Computed values

1. BaZrN$_{2}$ (001)/PtAs$_{2}$ (100) junction: r²SCAN+rVV10 with HSE06 band edges (remark: this method missed its lab check) conduction-band edge of BaZrN$_{2}$ above that of PtAs$_{2}$ 0.22 eV
2. Pb$_{2}$ZrTiO$_{6}$ (100) [perovskite (110)]/InBr (110) junction: r²SCAN+rVV10 with HSE06 band edges (remark: this method missed its lab check) conduction-band edge of Pb$_{2}$ZrTiO$_{6}$ above that of InBr -0.57 eV
3. ZnSe (100)/ZnSb (100) junction: r²SCAN+rVV10 with HSE06 band edges (remark: this method missed its lab check) conduction-band edge of ZnSe above that of ZnSb 0.38 eV
4. BiInO$_{3}$ (110)/CaSe (100) junction: r²SCAN+rVV10 with HSE06 band edges conduction-band edge of BiInO$_{3}$ above that of CaSe -0.36 eV
5. HfS$_{2}$ (0001)/Bi$_{2}$GeTe$_{4}$ (0001) junction: r²SCAN+rVV10 with HSE06 band edges (remark: this method missed its lab check) conduction-band edge of HfS$_{2}$ above that of Bi$_{2}$GeTe$_{4}$ 0.03 eV
6. F-43m SiGe(110) on F-43m GaP(110): HSE06 (remark: not checked against measurements) conduction-band edge of SiGe above that of GaP -0.36 eV
7. Pm-3m Rb3AuO(110) on R3c BiAlO3(11-20): r²SCAN+rVV10 with HSE06 band edges (remark: this method missed its lab check) conduction-band edge of Rb$_{3}$AuO above that of BiAlO$_{3}$ -1.03 eV
8. Bi$_{2}$In$_{4}$S$_{9}$ (001)/Sr$_{3}$P$_{4}$ (010) junction: r²SCAN+rVV10 with HSE06 band edges (remark: this method missed its lab check) conduction-band edge of Bi$_{2}$In$_{4}$S$_{9}$ above that of Sr$_{3}$P$_{4}$ -0.68 eV
9. Sn$_{2}$S$_{3}$ (001)/GeSb$_{2}$Te$_{4}$ (0001) junction: r²SCAN+rVV10 with HSE06 band edges (remark: this method missed its lab check) conduction-band edge of Sn$_{2}$S$_{3}$ above that of GeSb$_{2}$Te$_{4}$ 0.35 eV
10. R-3c Ba3W2O9(11-23) on Pnma BiF3(101): r²SCAN+rVV10 with HSE06 band edges (remark: this method missed its lab check) conduction-band edge of Ba$_{3}$W$_{2}$O$_{9}$ above that of BiF$_{3}$ 1.13 eV
11. BAs (111)B/BeS (111)A junction, lattice match 4: r²SCAN+rVV10 with dielectric-dependent hybrid r²SCAN band edges (remark: not checked against measurements) conduction-band edge of BAs above that of BeS -0.71 eV
12. P21/c Ca3WO6(010) on Cmc21 Bi2SiO5(110): r²SCAN+rVV10 with HSE06 band edges (remark: this method missed its lab check) conduction-band edge of Ca$_{3}$WO$_{6}$ above that of Bi$_{2}$SiO$_{5}$ 0.23 eV
13. Nb$_{2}$O$_{5}$ (100)/GeSb$_{2}$Te$_{4}$ (0001) junction: r²SCAN+rVV10 with HSE06 band edges (remark: this method missed its lab check) conduction-band edge of Nb$_{2}$O$_{5}$ above that of GeSb$_{2}$Te$_{4}$ 0.12 eV
14. Ba$_{3}$P$_{2}$O$_{8}$ (0001)/BiOBr (001) junction: r²SCAN+rVV10 with HSE06 band edges (remark: this method missed its lab check) conduction-band edge of Ba$_{3}$P$_{2}$O$_{8}$ above that of BiOBr 6.67 eV
15. GdGaO$_{3}$ (001)/PoO$_{2}$ (110) junction: r²SCAN+rVV10 with HSE06 band edges (remark: 4f levels left out; this method missed its lab check) conduction-band edge of GdGaO$_{3}$ above that of PoO$_{2}$ 3.55 eV
16. Ia-3 AgSbF6(110) on Pm-3m CsPbF3(110): r²SCAN+rVV10 with HSE06 band edges (remark: this method missed its lab check) conduction-band edge of AgSbF$_{6}$ above that of CsPbF$_{3}$ -2.06 eV
17. InPO$_{4}$ (011)/PbTe (100) junction: r²SCAN+rVV10 with HSE06 band edges (remark: this method missed its lab check) conduction-band edge of InPO$_{4}$ above that of PbTe 1.17 eV
18. ilmenite-type CaSnO$_{3}$ (10$\bar{1}$4)/BiInO$_{3}$ (100) junction: r²SCAN+rVV10 with HSE06 band edges conduction-band edge of CaSnO$_{3}$ above that of BiInO$_{3}$ -0.43 eV
19. FeSi$_{2}$ (110)/PbSe (111) junction: r²SCAN+rVV10 with HSE06 band edges (remark: this method missed its lab check) conduction-band edge of FeSi$_{2}$ above that of PbSe 1.20 eV
20. AlF$_{3}$ (01$\bar{1}$2)/PbSe (100) junction: r²SCAN+rVV10 with HSE06 band edges (remark: this method missed its lab check) conduction-band edge of AlF$_{3}$ above that of PbSe 1.39 eV